Computed values

crystal	case	method	remark	result
HfO2(-111) (monoclinic, fluorinated surface, 18.3 F/nm²)	ligand transfer F* + Si(CH3)3(NMe2) → NMe2* + SiF(CH3)3, which hands NMe2 to a top Hf atom (originally bonded to 5 F and 3 O), 1.31 nm² supercell	r²SCAN+rVV10	the starting site has a lower form; the surface is metastable, as it has a lower form	ZPE correction to the activation energy from the adsorbed state -0.02 eV; ZPE correction to the transition-state energy (vs. separated reactants) -0.02 eV; zero-point correction to the adsorption energy before reaction 0 eV; zero-point vibrational energy correction to the overall reaction energy, separated reactants to separated products 0.00 eV
Si(100)-2×1 surface with one OH and one H per dimer and all OH groups aligned on one side of the row	reaction O-H* + O-SiH2(NEt2)* → (O)2SiH2* + HNEt2 (later ligand exchange; following O-H* + SiH2(NEt2)2 → O-SiH2(NEt2)* + HNEt2; the grafted Si is bonded to one O of the surface), cell area 1.18 nm²	r²SCAN+rVV10	-	zero-point correction to the activation barrier 0.03 eV